At the r²SCAN level, AlZnAsSe [No. 25] shows an atomic volume of 23 Å3/atom.